[r2SCAN shifted to the HSE06 gap] NaYP4O12 [P21/c]: refractive index n (λ → ∞) = 1.60, ε_∞ = 2.55, refractive index n (λ = 589 nm) = 1.61, birefringence Δn at long wavelengths = 0.030, 589 nm birefringence = 0.031, Abbe number = 79